formula  symmetry  system  theory  result
TiCo8  I4/mmm  -  SevenNet-0 (machine-learned potential)  E_f -0.10 eV atom⁻¹
Ti₃Ru₄Al  I4/mmm  (100) surface plane, 4.3 Å thick layer  PBEsol+DMFT  long-time d-shell moment in the paramagnet (maximum over sites) 0.106 μ_B; largest equal-time local magnetic moment of any d shell 1.549 μ_B; mass enhancement m*/m 1.156